Simulation summary

At the rev-vdW-DF2 level, the reaction Ru(CH2CHCHCH2)(PhEt)(g) + 12 O2(g) → Ru(s) + 12 CO2(g) + 8 H2(g) (PhEt: ethylbenzene) (remark: this method missed its lab check, putting depositions too far uphill) shows an electronic energy of reaction of -47.49 eV, a Gibbs reaction energy at 200 °C, all gases at 1 bar each of -52.32 eV, a Gibbs reaction energy at 300 °C, all gases at 1 bar each of -53.09 eV and a Gibbs reaction energy at 400 °C, all gases at 1 bar each of -53.90 eV.
According to optB88-vdW//rev-vdW-DF2, the reaction 1/2 TiSi2(s) + SiH2I2(g) → 2 Si(s) + 1/2 TiI4(g) + H2(g) (remark: this method missed its lab check, putting depositions too far uphill) has an electronic energy of reaction of -0.55 eV, a Gibbs reaction energy at 200 °C, all gases at 1 bar each of -0.74 eV, a Gibbs reaction energy at 300 °C, all gases at 1 bar each of -0.78 eV and a Gibbs reaction energy at 400 °C, all gases at 1 bar each of -0.82 eV.
According to optB88-vdW//rev-vdW-DF2, the reaction Mo(PhMe)2(g) + 28 N2O(g) → Mo(s) + 14 CO2(g) + 8 H2(g) + 28 N2(g) (remark: this method missed its lab check, putting depositions too far uphill) has an electronic energy of reaction of -65.77 eV, a Gibbs reaction energy at 200 °C, all gases at 1 bar each of -82.56 eV, a Gibbs reaction energy at 300 °C, all gases at 1 bar each of -85.52 eV and a Gibbs reaction energy at 400 °C, all gases at 1 bar each of -88.54 eV.
At the r2SCAN+rVV10//rev-vdW-DF2 level, the reaction Al(CH3CH(CH2)CH3)3(g) + RuO4(g) → RuAl(s) + 3/2 CH3CH(CH3)CH3(g) + 3/2 CH3C(CH2)CH3(g) + 2 O2(g) (remark: this method missed its lab check, putting depositions too far uphill) shows an electronic energy of reaction of 1.36 eV, a Gibbs reaction energy at 200 °C, all gases at 1 bar each of -0.91 eV, a Gibbs reaction energy at 300 °C, all gases at 1 bar each of -1.36 eV and a Gibbs reaction energy at 400 °C, all gases at 1 bar each of -1.80 eV.
At the RPBE//rev-vdW-DF2 level, the reaction Co(acac)2(g) + 2 SiH3CH3(g) → CoSi2(s) + 4 C2H2(g) + 4 CO(g) + 9 H2(g) (acac: acetylacetonate) (remark: this method missed its lab check, putting depositions too far uphill) shows an electronic energy of reaction of 14.06 eV, a Gibbs reaction energy at 200 °C, all gases at 1 bar each of 2.99 eV, a Gibbs reaction energy at 300 °C, all gases at 1 bar each of 1.09 eV and a Gibbs reaction energy at 400 °C, all gases at 1 bar each of -0.84 eV.
According to optB88-vdW//rev-vdW-DF2, the reaction Rh(C2H4)2Cp(g) + 15/2 H2(g) → Rh(s) + 2 C2H4(g) + 5 CH4(g) (remark: this method missed its lab check, putting depositions too far uphill) has an electronic energy of reaction of -5.73 eV, a Gibbs reaction energy at 200 °C, all gases at 1 bar each of -4.31 eV, a Gibbs reaction energy at 300 °C, all gases at 1 bar each of -4.23 eV and a Gibbs reaction energy at 400 °C, all gases at 1 bar each of -4.12 eV.
At the optB88-vdW//rev-vdW-DF2 level, the reaction 4 TiAl(s) + AlCl3(g) → 5/2 TiAl2(s) + 3/2 TiCl2(s) (remark: this method missed its lab check, putting depositions too far uphill) shows an electronic energy of reaction of -2.23 eV, a Gibbs reaction energy at 200 °C, all gases at 1 bar each of -1.05 eV, a Gibbs reaction energy at 300 °C, all gases at 1 bar each of -0.82 eV and a Gibbs reaction energy at 400 °C, all gases at 1 bar each of -0.59 eV.
At the RPBE//rev-vdW-DF2 level, the reaction CoCl2(g) → Co(s) + Cl2(g) (remark: this method missed its lab check, putting depositions too far uphill) shows an electronic energy of reaction of 0.88 eV, a Gibbs reaction energy at 200 °C, all gases at 1 bar each of 1.10 eV, a Gibbs reaction energy at 300 °C, all gases at 1 bar each of 1.14 eV and a Gibbs reaction energy at 400 °C, all gases at 1 bar each of 1.19 eV.